DFT results

| crystal | system | method | remark | Fermi-referenced Rh 3d5/2 XPS binding energy calibrated to a single measured peak [eV] | Rh 3d5/2 CLS relative to the substrate component [eV] |
|---|---|---|---|---|---|
| bare Rh(111) slab | surface Rh atom (bonded to 9 Rh, and to N of the adsorbate; 0.1 Å above the adsorbate-free surface's top heavy atom; one of 3 alike) beside the adsorbed product of the step N2H4 → NHNH2* + H* (N2H4 dissociates at a bond to H), 1.01 nm⁻² coverage | RPBE ΔSCF on r²SCAN+rVV10 geometries | the product may have lower forms | 307.12 | -0.10 |